Simulation summary

Zn<sub>4</sub>S<sub>3</sub>Te (Amm2) was studied in HSE06@PBE, where its calculated band gap equals 1.6 eV.
Si<sub>3</sub>Ge<sub>3</sub>N<sub>8</sub> (Pm) was studied in revPBE+D3(BJ), where its calculated band gap equals 3.5 eV.
Within HSE06 hybrid DFT, the (100) surface of Pb2SnTiO6 (I4/m) (11.4 Å film) is found to have a calculated band gap of 3.1 eV.
Experimentally, CdSnO3 (R-3) has a band gap of 3.07 eV (ilmenite). ilmenite CdSnO<sub>3</sub> (R-3) was studied in revPBE, where its calculated band gap equals 1.2 eV.
As measured, InN (phase not stated) has a band gap of 0.7 eV (typical value). rock-salt InN was studied in DFT (PBE) (remark: doubtful: the gap is so narrow that the bands may be crossed or inverted), where its calculated band gap equals 0.1 eV.
Within PBE+D3(BJ), a two-dimensional (2D) nanosheet of α-GaGeTe (1-layer) is found to have a calculated band gap of 0.9 eV.
Within DFT (PBEsol), Ba<sub>2</sub>ZrRuO<sub>6</sub> (P4/mmm) is found to have a calculated band gap of 0.0 eV.
Hf<sub>2</sub>TiZrO<sub>8</sub> (P-42m) was studied in HSE06 hybrid DFT, where its calculated band gap equals 5.1 eV.
A sheet of In8Te2Se5S (Pm) (2 layers) was studied in PBE0@PBE, where its calculated band gap equals 2.1 eV.
Within DFT (PBE), the (110) surface of L10 NiFe (P4/mmm) (8.9 Å film) is found to have a calculated band gap of 0.0 eV.
Within HSE06 hybrid DFT, In<sub>2</sub>GaPAs<sub>2</sub> (11-20) (P3m1) (film thickness 6.3 Å) is found to have a calculated band gap of 1.2 eV.
In experiments on Co (phase not stated), the band gap is 0 eV (a metal, no gap). Within DFT-LDA, dhcp Co (P6<sub>3</sub>/mmc) is found to have a calculated band gap of 0.0 eV.